tetragonal Bi₃Ba₆O₂ (I4/mmm, #139) by vdW-DF-C09 → mean density of states in a window of roughly ±0.4 eV centred on E_F 0.658 states/eV per atom
tetragonal V₂Ti₃CN₄ (I4mm, #107) by PBEsol → mean density of states in a window of roughly ±0.4 eV centred on E_F 0.494 states/eV per atom
Pt4Ag (C2/m) by LDA (VWN) → mean density of states in a window of roughly ±0.4 eV centred on E_F 1.209 states/eV per atom
AlB2-type MgB₂, Cu-for-Mg substitution (Cu(Mg)), 6.25% Cu by HSE12 → mean density of states in a window of roughly ±0.4 eV centred on E_F 0.172 states/eV per atom
TaVAl6 (P4/mmm) by PBEsol → mean density of states in a window of roughly ±0.4 eV centred on E_F 0.244 states/eV per atom, shear modulus (VRH average) 107.5 GPa, polycrystalline Young's modulus (Hill) 254.4 GPa, elastic tensor component C11 250.3 GPa, elastic tensor component C12 100.3 GPa, elastic tensor component C13 54.79 GPa
Zr5Zn2Sn (Fmmm), neutral Zn vacancy (site 1 of 2), 32-atom cell by HISS → mean density of states in a window of roughly ±0.4 eV centred on E_F 0.898 states/eV per atom
orthorhombic Al₄Pt₂MoNb (Pmm2, #25), neutral Al vacancy (V(Al)) (site 4 of 4), 32-atom cell by r²SCAN → mean density of states in a window of roughly ±0.4 eV centred on E_F 0.625 states/eV per atom
Hf5Ti3C2N4 (P1) by r²SCAN → mean density of states in a window of roughly ±0.4 eV centred on E_F 0.312 states/eV per atom
Mg6ZnAl (C2/m), neutral Mg vacancy (next to 2 Al, 8 Mg and 2 Zn), 32-atom cell by SCAN → mean density of states in a window of roughly ±0.4 eV centred on E_F 0.386 states/eV per atom
tetragonal ZnFeHf₄ (P4/mmm, #123) by PBEsol → mean density of states in a window of roughly ±0.4 eV centred on E_F 0.798 states/eV per atom, shear modulus (VRH average) 59.72 GPa, polycrystalline Young's modulus (Hill) 155.7 GPa, elastic tensor component C11 236.4 GPa, elastic tensor component C12 71.39 GPa, elastic tensor component C13 103.0 GPa
Sn3Te (P4/mmm), S substituting for Te, 1 in 8 by PBEsol → mean density of states in a window of roughly ±0.4 eV centred on E_F 0.436 states/eV per atom
tetragonal Al₁₂Ga₃Zn (P4/mmm, #123), neutral Al-on-Ga antisite (Al(Ga)) (site 1 of 2), 32-atom cell by r²SCAN+D3(BJ) → mean density of states in a window of roughly ±0.4 eV centred on E_F 0.380 states/eV per atom